Simulation summary

| Crystal | Space group | Case | Method | Remark | Result |
|---|---|---|---|---|---|
| Si-Si oxidation by H$_{2}$SO$_{5}$(aq) at SiH$_{2}$-Si (edge of H-passivated Si10 cage, Si(100) cluster model) | - | concerted oxidation pathway, 3 extra explicit waters, 1 mol L⁻¹ pre-associated etchant | B3LYP-D4/C-PCM | this method missed its lab check | Gibbs free energy rise ΔG (25 °C, between the two barrier-defining points of ωB97M-V) 133.0 kJ mol⁻¹ |
| the reaction Cu(Me-amd)* → Cu(CH3NC(CH3)NCH2)* + H* on Al-terminated θ-CuAl2(001) precovered with 21.9 Cu per nm² | - | 1.46 nm² cell, Me-amd: N,N'-dimethylacetamidinate | harmonic transition-state theory on optB88-vdW//rev-vdW-DF2 | the same calculation in rev-vdW-DF2 missed its lab check on clean surfaces' barriers; the layer has a lower arrangement that the search missed; the surface itself rearranges; counts from the reactant's rearranged layer; the top may be too high, as its layer is in a higher form than the reactant's; the layer is metastable; may be too fast, as any rise to the separated fragments isn't counted | log10 γ at 300 °C, γ = reaction probability per gas-surface collision 0.0 |
| clean GaAs(110) with its in-plane lattice constants changed by −1.5% | - | reaction Ga(CH3)3(g) → Ga(CH3)2* + CH3* (dissociative adsorption; Ga(CH3)2 goes to the As atom and CH3 to the Ga atom) at two bonded surface atoms (bare Ga and bare As), 1.31 nm² supercell | ωB97M-V//r2SCAN+rVV10 | not checked against measurements | adsorption energy of the reactant before it reacts (negative values mean binding) -0.96 eV; reaction energy from separated reactants to product -1.44 eV |
| a free-standing (110) film of 6 cation layers cut from rutile (P42/mnm) TiO2 | - | 2×1 cell, bare, doped with 2 Sm for Ti and 1 O vacancy per 38 Å² cell, dopants in the second cation layer | one-shot HSE06 on r2SCAN+rVV10 orbitals and geometries | not checked against measurements | solution energy (taking up bixbyite Sm2O3 and giving off rutile TiO2) 0.320 eV per Sm |
| α-cristobalite SiO2(101) with 4.9 single silanols per nm² | - | band of the antisymmetric C-H stretch of CH3 bonded to O (6 modes per cell) at the reacting site before the step O-Hf(OMe)3* + H2O → O-Hf(OH)(OMe)2* + MeOH (earlier: Hf(OMe)4 monomer binds at O-H and loses OMe as MeOH), 1.6 nm² cell | rev-vdW-DF2 | such values missed their lab check in r2SCAN+rVV10 | mean harmonic wavenumber weighted by IR intensity 2975 cm-1 |
| an N vacancy near the interface of pseudomorphic Al0.25Ga0.75N on GaN(0001) | - | 3.5 Å into the Al0.25Ga0.75N from interface 1, the Ga face, (0001), of GaN against Al0.25Ga0.75N, total charge +2, reaction: H in the N vacancy → the vacancy + H on a nearby anion | HSE06 | one path at one site in one model; not checked against measurements | E$_{a}$,fwd 2.25 eV; backward barrier 0.87 eV; reaction energy ΔE$_{r}$ (E$_{FS}$ − E$_{IS}$) 1.38 eV |
| C_Si + F near the 4H-SiC/SiO$_{2}$ interface (polar faces) | - | 5.8 Å deep in 4H-SiC, interface 1, Si-face (0001) 4H-SiC/SiO$_{2}$ | HSE06 | one site in one model; includes a wider rearrangement of the stack; not checked against measurements | energy to release F into an interstitial site 7.3 Å into 4H-SiC, Fermi level at the 4H-SiC valence-band maximum 2.71 eV |
| centrosymmetric orthorhombic (Pbcn) HfO$_{2}$ with Sn dopants on 6.25% of the metal sites | - | ε$_{xx}$ = ε$_{yy}$ = -2% referred to the polar phase's (001) plane, this phase's own lowest-energy orientation, one SQS realization, Hf$_{30}$Sn$_{2}$O$_{64}$ | PBEsol | not checked against measurements | smallest of the three pseudocubic lattice parameters 4.917 angstrom; intermediate-length cell edge in the pseudocubic setting 5.129 angstrom; maximum pseudocubic lattice parameter 5.726 angstrom |
| gaseous Ni(MeCp)(OH) | - | name: hydroxo(methylcyclopentadienyl)nickel | binary-encounter-Bethe (BEB) theory on G0W0 levels//ωB97X-D3(BJ) | not checked against measurements | k$_{iz}$ (Maxwellian, T$_{e}$ = 2 eV) 6e-16 m³/s; k$_{iz}$ (Maxwellian, T$_{e}$ = 3 eV) 4.3e-15 m³/s; k$_{iz}$ (Maxwellian, T$_{e}$ = 5 eV) 2.6e-14 m³/s; k$_{iz}$ (Maxwellian, T$_{e}$ = 10 eV) 1.3e-13 m³/s |
| the aqueous cleavage of the Si-O bond of Si(OH)2F-OSi(OH)3 (a cluster model of SiO2) by acid hydrolysis with H3O⁺ | - | 6 further explicit waters, etchant at 1 mol/L, associative path | ωB97M-V/SMD//B3LYP-D4 | this method missed its lab check; probably too high, as the hydronium must stay beside the bond | electronic energy of the entrance-channel complex relative to the separated-reactant asymptote -72.2 kJ mol⁻¹; E$_{el}$(TS1) − E$_{el}$(separated reactants) for Si–O bond formation with H transfer -25.7 kJ mol⁻¹; electronic energy change from the separated reactants to the first intermediate (adduct) -42.5 kJ mol⁻¹; electronic energy of TS2 (H transfer) relative to the separated reactants -25.9 kJ mol⁻¹; relative electronic energy of the second intermediate (adduct, separated reactants set to zero) -34.0 kJ mol⁻¹; third-step (Si–O bond scission) transition-state electronic energy relative to the reactants at infinite separation -25.1 kJ mol⁻¹ |
| shorted capacitor of polar (Pca21) Hf0.5Zr0.5O2 (001) on Ti-ended TiN(111) and under Ta(110) | - | 8 cation planes thick, ordered alloy, rock-salt TiN and bcc Ta strained to fit the film, abrupt single-domain model, polarization counted from cubic fluorite, at the bottom electrode | LDA on r2SCAN+rVV10 geometries | the same calculation in r2SCAN+rVV10 missed its lab check; includes any change in the interface's bonding | change in electron Schottky barrier height on polarization reversal (P away from minus toward the electrode) 0.48 eV |
| monoclinic ZrO2 | P21/c | Ni on Zr's site, charge 0, spin 1, about C1 symmetry, nucleus: O with 1 Ni at 1.87 Å and 2 Zr at 2.06 to 2.14 Å, 1.87 Å from the atom with the most spin | HSE06 | a lower, rearranged state exists | isotropic ¹⁷O hyperfine constant A$_{iso}$ -3.51 MHz; A$_{dip}$(¹⁷O) (A∥ = A$_{iso}$ + 2A_dip) 3.05 MHz; ¹⁷O quadrupolar coupling constant C$_{Q}$ -5.75 MHz; asymmetry parameter η 0.14; net unpaired spin inside the atomic Voronoi polyhedron -0.031 electrons; integrated p spin density inside the atomic PAW sphere -0.028 electrons |
| a Ga vacancy near the interface of Al2O3 on Ga-terminated GaAs(001) | - | 9.0 Å into the GaAs from interface 2, the lower cation-terminated (001) face of GaAs against Al2O3, at a site bonded to 4 As | HSE06 | one site in one model; a metastable level; the defect moves or rebonds away from this site; not converged with the cell's size; this method missed its lab check | (+1/0) charge transition level above the VBM of GaAs 0.91 eV; CTL (+1/0) depth below the GaAs CBM 0.34 eV; (+1/0) charge transition level above the VBM of amorphous Al$_{2}$O$_{3}$ 3.71 eV; trap depth below the conduction band of amorphous Al$_{2}$O$_{3}$, +1/0 transition 1.73 eV; (+1/-1) charge transition level above the VBM of GaAs 0.50 eV; (0/-1) charge transition level above the VBM of GaAs 0.10 eV |
| Al3 In1 P4 | P$\bar{4}$3m, #215 | point defect Cr$_{\mathrm{i}}$, atomically ordered alloy | HSE06 | a lower state may be missing; a less sure level; less sure for a partly filled d or f shell; a charge may not be stable; the host's gap may be too narrow; this method missed its lab check | (2+/+) charge transition level above the VBM 0.23 eV; (2+/+) charge transition level below the CBM 2.17 eV |
| gas-phase dissociative electron attachment e⁻ + AsMe2(OSiMe3) → AsMe(OSiMe3)⁻ + CH3 | - | - | r2SCAN-D4//ωB97X-D3(BJ) | not checked against measurements | 0 K thermochemical limit for the reaction 1.70 eV |
| a-InGaO (In:Ga = 1:1) | - | In atom (neighbours O at 2.06, 2.09, 2.10, 2.20 and 2.26 Å; nearest metal Ga at 3.08 Å; 4.66 Å from the defect) at an O vacancy (charge +1; the missing O was bonded to 1 In and 2 Ga; nearest metals Ga at 1.6 Å, In at 2.1 Å, Ga at 2.8 Å, In at 3.4 Å and Ga at 3.5 Å) | LAK on r2SCAN geometries | a learned potential made the glass | l = 0 component of the spin population in the atom's PAW augmentation sphere 0.004 electrons; p component of the local spin magnetization in the PAW sphere 0.002 electrons; d contribution to the atomic spin moment inside the PAW sphere 0.001 electrons |